{"compound": "gaseous BCl2(OEt)", "system": "name: dichloro(ethoxy)borane", "method": "CCSD(T)//ωB97X-D3(BJ)", "remark": "not checked against measurements; the ion is at best metastable; a dipole-bound anion wouldn't show in this basis", "AEA [eV]": -0.31}
{"compound": "gaseous HfCl3(NMe3)", "system": "name: trichloro(trimethylamine)hafnium", "method": "ωB97M-V//ωB97X-D3(BJ)", "remark": "not checked against measurements", "AEA [eV]": 0.60}
{"compound": "gaseous SbH(NHMe)2", "system": "name: hydridobis(methylamido)antimony", "method": "CCSD(T)//ωB97X-D3(BJ)", "remark": "not checked against measurements; the ion is at best metastable", "AEA [eV]": -0.24, "E(neutral) − E(anion) at the anion's equilibrium geometry [eV]": 0.86}
{"compound": "gaseous CF3OH", "system": "name: trifluoromethanol", "method": "B2GP-PLYP-D3(BJ)//ωB97X-D3(BJ)", "remark": "not checked against measurements", "adiabatic electron affinity (AEA) with the anion as a loose complex of fragments [eV]": 0.77, "vertical detachment energy (VDE) of the anion as a loosely bound fragment complex [eV]": 3.03}